Crystal  Case  Method  Remark  Result
OH-terminated amorphous SiO₂ (4.1 OH nm⁻²)  reaction Ru(chd)(CO)3 → Ru(chd)(CO)2* + CO (Ru(chd)(CO)3 = tricarbonyl(1,3-cyclohexadiene)ruthenium) at a full inhibitor layer of bis(dimethylamino)dimethylsilane (bound by SiMe2(NMe2)2 + H* → SiC4H12N* + C2H7N; 2.1 per nm²), less one molecule per cell,, 1.45 nm² cell, gas at 10 Pa  transition-state theory on r²SCAN+rVV10  not checked against measurements; one patch of a glass that a learned potential made; the reference layer relaxed to a lower form; the slab has a lower form; with estimated vibrations  log10 of the rate constant of desorption of the gaseous product in s⁻¹ (250 °C) 11.1; log10 of the reaction probability per collision (250 °C) -13.9
wz-CoO(0001) with 5.7 bridging OH nm⁻², as a model of the native oxide on cobalt  reaction Ru(dmbd)(CO)3 → Ru(dmbd)(CO)2* + CO (Ru(dmbd)(CO)3 = tricarbonyl(2,3-dimethylbutadiene)ruthenium), 1.40 nm² cell, gas at 10 Pa  transition-state theory on optB88-vdW//r²SCAN+rVV10  not checked against measurements; this method nearly closes the oxide's gap  log10 of the rate constant of desorption of the gaseous product in s⁻¹ (250 °C) 12.4
amorphous Si3N4 with 4.3 NH2 and 4.3 NH per nm²  reaction N-H* + Ru(EtCp)(NC4H4) → N-Ru(EtCp)* + pyrrole (Ru(EtCp)(NC4H4) = (ethylcyclopentadienyl)(pyrrolyl)ruthenium) at a full inhibitor layer of acetylacetone (enol) (bound by Hacac + NH2* → C5H7O2* + NH3; 3.4 per nm²), less one molecule per cell,, 1.16 nm² cell, gas at 10 Pa  transition-state theory on r²SCAN+rVV10  not checked against measurements; its edge-sharing tetrahedra may be unusually reactive; one patch of a glass that a learned potential made; the slab has a lower form; with estimated vibrations  log10 of the rate constant of desorption of the gaseous product in s⁻¹ (250 °C) 11.9; log10 of the reaction probability per collision (250 °C) -22.0
Ge(100)-(2×1) with two H per dimer, one on each dimer atom  reaction Ge-H* + Ge2H6 → Ge-GeH2(GeH3)* + H2, 1.28 nm² cell, gas at 10 Pa  transition-state theory on optB88-vdW//r²SCAN+rVV10  not checked against measurements  log10 of the rate constant of desorption of the gaseous product in s⁻¹ (250 °C) 11.4
OH-terminated amorphous HfO₂ (6.7 OH nm⁻²)  reaction C3H7Cl2OSi* + H* → C3H8Cl2OSi at a full inhibitor layer of trichloro(propyl)silane (bound by Si(nPr)Cl3 + H* → SiC3H7Cl2* + HCl; 2.5 per nm²), 1.19 nm² cell  transition-state theory on r²SCAN+rVV10  this method missed its lab check on layers' densities and losses; one patch of a glass that a learned potential made  log10 of the rate constant of desorption of the gaseous product in s⁻¹ (250 °C) 5.0
OH-terminated amorphous Al₂O₃ (7.2 OH nm⁻²)  reaction O-H* + MoO2Cl2 → O-MoO2Cl* + HCl at a full inhibitor layer of chlorotrimethylsilane (bound by SiMe3Cl + H* → SiC3H9* + HCl; 2.7 per nm²), less one molecule per cell,, 1.11 nm² cell, gas at 10 Pa  transition-state theory on r²SCAN+rVV10  not checked against measurements; one patch of a glass that a learned potential made; the slab has a lower form; with estimated vibrations  log10 of the rate constant of desorption of the gaseous product in s⁻¹ (400 °C) 13.0; log10 of the reaction probability per collision (400 °C) -4.1
amorphous WO3 with 4.1 OH per nm² (a model of tungsten's native oxide)  reaction O-H* + MoOCl4 → O-MoOCl3* + HCl, 1.46 nm² cell, gas at 10 Pa  transition-state theory on HSE06-D3(BJ)//r²SCAN+rVV10  not checked against measurements; one patch of a glass that a learned potential made  log10 of the rate constant of desorption of the gaseous product in s⁻¹ (250 °C) 13.0
hydroxylated monoclinic ZrO₂(1̄11) facet bearing 4.5 bridging OH groups per square nanometer  reaction Ru(tmm)(CO)3 → Ru(tmm)(CO)2* + CO (Ru(tmm)(CO)3 = tricarbonyl(trimethylenemethane)ruthenium) at a full inhibitor layer of acetic acid (bound by AcOH + OH* → C2H3O2* + H2O; 4.5 per nm²), less one molecule per cell,, 1.33 nm² cell, gas at 10 Pa  transition-state theory on ωB97M-V//r²SCAN+rVV10  not checked against measurements; with estimated vibrations  log10 of the rate constant of desorption of the gaseous product in s⁻¹ (250 °C) 13.0
Si(110), with one H on each top Si atom  reaction Si-H* + SiMe3(NMe2) → Si-SiMe3* + HNMe2 (SiMe3(NMe2) = (dimethylamino)trimethylsilane), 1.25 nm² cell, gas at 10 Pa  transition-state theory on HSE06-D3(BJ)//r²SCAN+rVV10  not checked against measurements  log10 of the rate constant of desorption of the gaseous product in s⁻¹ (250 °C) 13.0
bare W(110)  reaction C4H10N* → C4H9N + H* at a full inhibitor layer of butylamine (bound by BuNH2 → C4H10N* + ½ H2; 6.1 per nm²), 1.48 nm² cell  transition-state theory on r²SCAN+rVV10  this method missed its lab check on layers' densities and losses  log10 of the rate constant of desorption of the gaseous product in s⁻¹ (250 °C) 6.9
amorphous TiO2 with 4.1 OH per nm²  reaction [C6H6N]* + MoCl5 → Cl* + [C6H6N]MoCl4 at a full inhibitor layer of aniline (bound by aniline + OH* → C6H6N* + H2O; 2.7 per nm²), less one molecule per cell,, 1.46 nm² cell, gas at 10 Pa  transition-state theory on HSE06-D3(BJ)//r²SCAN+rVV10  not checked against measurements; in the adsorbed product the ligand only bridges to the surface; one patch of a glass that a learned potential made; the separated products may be too high; with estimated vibrations  log10 of the rate constant of desorption of the gaseous product in s⁻¹ (400 °C) 12.2
Si0.5Ge0.5(100), with OH on each dimer's Si and H on its Ge, on alternate sides of the row  reaction O-H* + SiMe3(NMe2) → O-SiMe3* + HNMe2 (SiMe3(NMe2) = (dimethylamino)trimethylsilane), 1.22 nm² cell, gas at 10 Pa  transition-state theory on optB88-vdW//r²SCAN+rVV10  not checked against measurements; one random arrangement of the alloy  log10 of the rate constant of desorption of the gaseous product in s⁻¹ (250 °C) 12.9